PdIn (space group P213), (001) surface, 7.8 Å film; PBEsol; E_vac − E_F 4.4 eV
tetragonal LaMg₂Pd₂ (space group I4/mmm), (100) slab, 4.1 Å thick layer; optB88-vdW; E_vac − E_F 3.5 eV
tetragonal Ge₂Ni₂Sc (space group I4/mmm), (100) slab, 3.9 Å thick layer; BEEF-vdW; E_vac − E_F 4.6 eV
orthorhombic IrLa₂Mg₄Rh (space group Amm2), (010) slab, 10.4 Å thick layer; r2SCAN+SOC; E_vac − E_F 3.1 eV
tetragonal Ga₂Mg (space group I4/mmm), (110) slab, 8.6 Å thick layer; GAM; E_vac − E_F 3.8 eV
orthorhombic AsHf (space group Cmcm), (001) slab, 10.9 Å thick layer; PBEsol; E_vac − E_F 3.2 eV
cubic GaMg₃ (space group Pm-3m), (111) slab, 12.5 Å thick layer; LDA; E_vac − E_F 3.9 eV
MnNb₂S₆, V(Nb)⁰ in a sheet, 27-atom supercell; r2SCAN (remark: not the ground state); E_vac − E_F 5.7 eV
Nb2RuSi2 (space group P4/mbm), (100) surface, 9.1 Å film; r2SCAN+rVV10; E_vac − E_F 4.4 eV
Sc4PdNi2Zn (space group R-3m), (10-10) surface, 5.2 Å film; PBEsol; E_vac − E_F 3.4 eV
Heusler InMgNi₂, (110) slab, 4.3 Å thick layer; MGGAC; E_vac − E_F 3.9 eV
tetragonal CoCu₈ (space group I4/mmm), (110) slab, 10.6 Å thick layer; HSE06; E_vac − E_F 4.4 eV
monoclinic AuCu₂NiSn₂ (space group C2/m), (100) slab, 19.5 Å thick layer; PBEsol; E_vac − E_F 4.5 eV
tetragonal N₃V₄ (space group I4/mmm), (100) slab, 6.1 Å thick layer; HSE06; E_vac − E_F 3.3 eV
Mg3PdGa2Al3 (space group P-62m), (10-10) surface, 17.8 Å film; r2SCAN; E_vac − E_F 4.0 eV
monoclinic C₃Nb₂Zr₂ (space group C2/m), (001) slab, 5.3 Å thick layer; LDA; E_vac − E_F 3.3 eV
Zr2ZnAl, (010) film, about 8 Å thick (on the ordered crystal's own axes), with Mg for the outermost Al; HSE06; E_vac − E_F 3.3 eV
hexagonal InPdU (space group P-62m), (10-10) slab, 12.4 Å thick layer; LDA; E_vac − E_F 3.6 eV
tetragonal GePd₂Si (space group P4mm), (110) slab, 19.3 Å thick layer; HISS; E_vac − E_F 4.8 eV
HfO₄W, (100)-oriented film, ~10 Å thick ({110} of the parent tetragonal lattice); LDA; E_vac − E_F 5.1 eV
GaYZr₂, (110)-oriented film, ~8 Å thick, indexed on the ordered crystal's axes, outermost Zr replaced by Hf; r2SCAN; E_vac − E_F 3.2 eV
hexagonal CaPPt (space group P6₃/mmc), (11-20) slab, 8.0 Å thick layer; mBEEF; E_vac − E_F 4.0 eV
TiNiCu2, (001) film, about 10 Å thick ({001} on the underlying tetragonal axes), with Ag for the outermost Cu; SOGGA; E_vac − E_F 4.3 eV
La2Ni2Ga (space group C2/c), (100) surface, 13.6 Å film; r2SCAN+rVV10; E_vac − E_F 2.4 eV